CrWCN [P3m1], (11-20) surface plane, 4.2 Å film by PBEsol+SOC -> surface energy 3.39 J/m²